With HSE06, we obtain for the (010) surface plane of Cu2HgGeSTe3 in Cm (thickness t = 4.2 Å) an ionization potential (IP) of 5.81 eV. With GGA-PBEsol, we obtain for Cs2MoOCl5 in I4mm a magnetization M of 0.11 μB per atom. With r²SCAN, we obtain for Fe substituting for Ti in B11 TiAu in P4/nmm (1 in 16) a substitution energy E_sub of 1.51 eV. With r²SCAN, we obtain for the (010) surface plane of Ba2PdPH in P21/m (thickness t = 8.8 Å) a surface energy σ of 0.52 J/m². Calculations on substitutional C on the N site (site 7 of 7) in In3GaAl3N7 in Cm (substituted fraction x = 1/21) with GGA-PBEsol (remark: doubtful: the cell isn't fully relaxed) yield a M_tot per cell of 0.996 μ_B and a largest single-site spin moment (m_max) of 0.308 μ_B. With HSE06, we obtain for Ta3MoIr8Co4 in Cm a volume per atom of 13.6 A^3/atom. Calculations on Cs2I3BrF2 in I4mm with r²SCAN yield a CBM effective mass of 0.43 m_e. Calculations on W substituting for Zr in ScHfZr2N in P2/m (1 in 12) with HSE06 yield a mean density of states in a window of roughly ±0.4 eV centred on EF of 0.682 states/eV per atom. Calculations on double perovskite MgLa2GeO6 with DD-RSH-CAM yield a computed largest gap near EF of 7.267 eV and a computed energy gap between occupied and unoccupied states of 7.267 eV. With HSE06, we obtain for LiBaSr3B3N6 in R-3m a density of 4.061 g/cm³, an average nearest-neighbor distance of 1.813 angstrom, an a-axis length of 10.47 angstrom, a unit-cell parameter c of 6.761 angstrom, an average distance from Sr to its 6 nearest neighbors of 2.682 angstrom and an average distance from Ba to its 6 nearest neighbors of 2.851 angstrom. Calculations on the (10-10) surface plane of MgHfSn2 in R-3m (thickness t = 8.6 Å) with HSE06 (remark: doubtful: it includes the strain energy of another functional's geometry) yield a surface energy σ of 0.91 J/m². With r²SCANh, we obtain for a neutral Sr vacancy in Na2SrO2 in P-3m1 (45-atom cell) a computed largest gap near EF of 3.561 eV, a computed energy gap between occupied and unoccupied states of 0.278 eV, a M_tot per cell of 2 μ_B and a largest single-site spin moment (m_max) of 0.312 μ_B. With r²SCAN+SOC, we obtain for a neutral W vacancy in NbWTe4 in P-3m1 (48-site supercell, all Δμ = 0 relative to the elemental phases) (remark: doubtful: it includes the strain energy of another functional's geometry) an energy of formation of 2.26 eV. With GGA-PBEsol, we obtain for substitutional Cd on the Ag site in Ag2Zn7 in P-31m (substituted fraction x = 1/6) a mean density of states in a window of roughly ±0.4 eV centred on EF of 0.314 states/eV per atom. With HSE06, we obtain for substitutional O on the F site in NaRhF6 in Fm-3m (4.17% O doping) a M_tot per cell of 9 μ_B and a largest single-site spin moment (m_max) of 1.358 μ_B. Calculations on Ca4PdIn in C2/c with r²SCAN yield a formation energy from the elements of -0.47 eV atom⁻¹. Calculations on a neutral Ag vacancy in Zr5AgSn3 in P63/mcm (36-site supercell, all Δμ = 0 relative to the elemental phases) with HSE06 (remark: doubtful: it includes the strain energy of another functional's geometry) yield an energy of formation of 0.28 eV. With HISS, we obtain for substitutional Rh on the Al site in chalcopyrite silver aluminum sulfide in I-42d (substituted fraction x = 1/8) a computed energy gap between occupied and unoccupied states of 0.000 eV, a M_tot per cell of 2 μ_B and a largest single-site spin moment (m_max) of 1.516 μ_B. Calculations on ZrP2O6F2 in P-3m1 with r²SCAN (remark: doubtful) yield a hole effective mass (harmonic mean over directions) of 2.250 m_e. With r²SCAN+rVV10, we obtain for the (10-11) surface plane of CoIn in P6/mmm (thickness t = 10.4 Å) a magnetization M of 0.79 μB per atom. Calculations on the (010) surface plane of In4AlP2Sb3 in Imm2 (thickness t = 8.8 Å) with r²SCAN+D3(BJ) (remark: doubtful: it includes the strain energy of another functional's geometry) yield a surface energy σ of 0.65 J/m². Calculations on a neutral H interstitial in Ti4MoC4N in R-3m (40-site supercell, all Δμ = 0 relative to the elemental phases) with r²SCAN yield an energy of formation of 1.28 eV. Calculations on the (010) surface plane of La3NTeSe in P21/m (thickness t = 6.3 Å) with GGA-PBEsol yield a surface energy σ of 0.91 J/m². Calculations on CoTeBr in Cm with HSE06 yield a computed largest gap near EF of 1.684 eV and a computed energy gap between occupied and unoccupied states of 1.684 eV.